Computed values

Calculations on Ag substituting for Al in sapphire (Al2O3) with HSE06 (remark: less sure for a partly filled d or f shell; the host's gap may be too narrow) yield a (-/2-) charge transition level above the VBM of 3.71 eV and a (-/2-) charge transition level below the CBM of 4.40 eV.

Calculations on the Cu interstitial in wurtzite GaN (P6_3mc, hexagonal) with HSE06 + a hydrogenic model with r²SCAN's band mass (remark: a lower state may be missing; less sure for a partly filled d or f shell; the host's gap may be too narrow; this method missed its lab check) yield a (+/0) charge transition level above the VBM of 3.19 eV and a (+/0) charge transition level below the CBM of 0.03 eV.

Calculations on H on N's site in α-Si3N4 (P31c) (on the 2a site with 3 Si neighbours at a mean 1.73 Å) with HSE06 (remark: the carriers may be the host's own; a charge may not be stable; the host's gap may be too narrow) yield a (2-/4-) charge transition level above the VBM of 5.75 eV and a (2-/4-) charge transition level below the CBM of 0.38 eV.

With HSE06, we obtain for O substituting for C adjacent to a Si vacancy in 4H-SiC (P6_3mc, hexagonal) (in its lowest form at each charge) (remark: not checked against measurements) a (+/0) charge transition level above the VBM of 1.02 eV, a dε(+1/0)/dP, referenced to the VBM of -9 meV/GPa and a pressure coefficient of the (+1/0) transition level relative to the conduction band, as depth below the CBM of 11 meV/GPa.

With rev-vdW-DF2, we obtain for Bi on Mo's site in free-standing monolayer 2H-MoS2 (remark: such values missed their lab check) a (-/2-) charge transition level above the VBM of 2.21 eV, a (-/2-) charge transition level below the CBM of -0.48 eV and a (-1/-2) charge transition level relative to the vacuum level of -3.95 eV.

Calculations on S on a lattice site adjacent to Sn on a lattice site in c-Si (net spin 0 μB at charge +2 and 1 μB at charge +1) with HSE06 yield a (2+/+) charge transition level above the VBM of 0.61 eV and a (2+/+) charge transition level below the CBM of 0.53 eV.

Calculations on N substituting for Se in 2H-WSe2 with HSE06 (remark: may be too deep; not checked against measurements) yield a (0/-) charge transition level above the VBM of 0.46 eV and a (0/-) charge transition level below the CBM of 1.06 eV.

Calculations on C substituting for N adjacent to Ge substituting for Al in 2H-AlN (in its lowest form at each charge) with DD-r²SCAN (remark: not checked against measurements) yield a (+/0) charge transition level above the VBM of 1.43 eV, a dε(+1/0)/dP, referenced to the VBM of -1 meV/GPa and a pressure coefficient of the (+1/0) transition level relative to the conduction band, as depth below the CBM of 45 meV/GPa.

With HSE06, we obtain for P substituting for Si in Si2CN4 (Aea2, orthorhombic) (remark: the host's gap may be too narrow; this method missed its lab check) a (+/-) charge transition level above the VBM of 3.79 eV and a (+/-) charge transition level below the CBM of 2.02 eV.

Calculations on the B interstitial in zinc-blende Si0.5Ge0.5 (an ordered alloy, net spin 0 μB at charge +1 and 1 μB at charge 0, in a metastable form at charge 0) with HSE06 (remark: one charge is never the lowest (negative U)) yield a (+/0) charge transition level above the VBM of 1.04 eV and a (+/0) charge transition level below the CBM of 0.05 eV.

Calculations on an extra Cu atom in amorphous HfAl2O5 (mean over cells' lowest sites) with HSE06 on r²SCAN geometries (remark: not checked against measurements; a learned potential made the glass; a charge between them is left out, as it didn't stay on the guest) yield a (+/-) charge transition level above the VBM of 4.45 eV.

With G0W0@r²SCAN + r²SCAN relaxation energies, we obtain for Ru substituting for Al in ordered In0.125Al0.875N (Cm, monoclinic) (an ordered alloy, on the 4b site with 4 N neighbours at a mean 1.90 Å) (remark: less sure for a partly filled d or f shell; the host's gap may be too narrow; not converged with the cell's size; not checked against measurements) a (2+/+) charge transition level above the VBM of 1.20 eV and a (+/0) charge transition level above the VBM of 2.75 eV.